DFT results

## hydroxylated (101) face of α-cristobalite SiO2 with 4.9 OH nm⁻² present as single silanols, band of the O-H stretch of weakly hydrogen-bonded OH bonded to Si (one mode per cell) at the reacting site before the step O-SiMe3* + GaMe3 → O-GaMe2* + SiMe4 (earlier: SiMe3(NMe2) binds at O-H and loses NMe2 as HNMe2), in-plane cell area of 1.6 nm²
DFT (PBEsol) results
remark: such values missed their lab check in r2SCAN+rVV10
wave number (harmonic): 3601 cm^-1

## 2H-MoS2 (space group P63/mmc), vacancy of S next to interstitial H, 2H polytype, at the measured lattice, charge +1, C3v symmetry, local vibrational mode: the highest of 2
r2SCAN meta-GGA results
wave number within the harmonic approximation: 1056 cm^-1
harmonic wavenumber with deuterium substituted for the hydrogen atom of the defect: 750 cm^-1

## NH2/NH-terminated amorphous Si3N4 (4.3 NH2/nm², 4.3 NH/nm²), band of the Hf-N stretch of N bonded to two C and Hf (mixed with the torsion of CH3 bonded to N; one mode per cell) at the reacting site after the step N-H* + Hf(NMe2)4 → N-Hf(NMe2)3* + HNMe2, in-plane cell area of 1.2 nm²
r2SCAN+rVV10 results
remark: such values missed their lab check in r2SCAN+rVV10; one small patch, and a learned potential made the glass; the product may have lower forms; less sure, as it couples to atoms that were held
wave number (harmonic): 304 cm^-1
harmonic vibrational frequency upon H-to-D isotopic substitution: 270 cm^-1

## hafnium dioxide (space group #29), (Mg_Hf–C_O) defect complex, charge +2, at a 3-fold site of O, C1 symmetry, local vibrational mode: the 2nd highest of 3, mainly a stretch of O-C
PBEsol at r2SCAN's lattice results
remark: its lab check passed, but had no case like this
wave number within the harmonic approximation: 1184 cm^-1

## amorphous InGaZnO4 with 6.9 OH/nm², band of the rock of CH3 bonded to C (mixed with the rock of CH2 bonded to C and O; the 3rd highest in wavenumber of 3 such; 4 modes per cell) at the reacting site after the step O-H* + Si(OEt)4 → O-Si(OEt)3* + EtOH, in-plane cell area of 1.2 nm²
DFT (PBEsol) results
remark: such values missed their lab check in r2SCAN+rVV10; one small patch, and a learned potential made the glass; the product may have lower forms
mean harmonic wavenumber weighted by IR intensity: 769 cm^-1

## bixbyite indium sesquioxide (space group #206), (O_i–Si_In) defect complex, charge +2, C1 symmetry, local vibrational mode: the highest of 5, mainly a stretch of O-O
RPBE at r2SCAN's lattice results
remark: its lab check passed, but had no case like this
wave number within the harmonic approximation: 932 cm^-1

## otherwise H-saturated Si(110) surface, band of the bend of SiH bonded to Ge and two Si (2 modes per cell) beside the reacting site before the step BH3(g) → BH2* + H* (at two bonded surface atoms (bare Ge and bare Ge)), in-plane cell area of 1.3 nm²
r2SCAN+rVV10 results
mean harmonic wavenumber weighted by IR intensity: 620 cm^-1
harmonic vibrational frequency upon H-to-D isotopic substitution: 459 cm^-1

## carbon (space group #227), (C_i–C_i) defect complex, charge -1, C1 symmetry, local vibrational mode: the 3rd highest of 9 found about its light atoms, mainly a stretch of C-C
HSE06 at r2SCAN's lattice results
wave number within the harmonic approximation: 1755 cm^-1

## 4H-SiC(0001):H (1 H per top Si), band of the antisymmetric Hf-N stretch of N bonded to two C and Hf (mixed with the rock of CH3 bonded to N; symmetric N-C stretch of CH3 bonded to N; 2 modes per cell) at the reacting site after the step Si-H* + Hf(NMe2)4 → Si-Hf(NMe2)3* + HNMe2, in-plane cell area of 1.0 nm²
r2SCAN+rVV10 results
remark: the product may have lower forms
mean harmonic wavenumber weighted by IR intensity: 549 cm^-1
harmonic vibrational frequency upon H-to-D isotopic substitution: 483 cm^-1

## clean Mo(110), band of the symmetric W-F stretch of F bonded to Mo and W (one mode per cell) at the reacting site before the step WF4* → WF3* + F* (earlier: WF6 dissociates at its bond to F, then the fragment gives F to the face), in-plane cell area of 1.1 nm²
DFT (PBEsol) results
remark: such values missed their lab check in r2SCAN+rVV10
wave number (harmonic): 515 cm^-1

## hydroxyl-terminated α-Al2O3(0001) (15.3 μ-OH/nm²), band of the O-H stretch of OH bonded to two Al (one mode per cell) at the reacting site after the step O-H* + O-Hf(OH)3* → (O)2Hf(OH)2* + H2O (earlier: HfCl4 binds at O-H and loses Cl as HCl, then H2O replaces the grafted group's Cl with OH, releasing HCl (three times)), in-plane cell area of 1.4 nm²
DFT (PBEsol) results
remark: such values missed their lab check in r2SCAN+rVV10; the product may have lower forms
wave number (harmonic): 3673 cm^-1

## hydroxylated hexagonal La2O3(0001), with 10.0 OH per nm², band of the Mo-O stretch of O bonded to La and Mo (one mode per cell) at the reacting site after the step O-H* + MoO2Cl2 → O-MoO2Cl* + HCl, 1.2 nm² cell
DFT (PBEsol) results
remark: such values missed their lab check in r2SCAN+rVV10; one of several forms of this termination; the product may have lower forms
wave number (harmonic): 867 cm^-1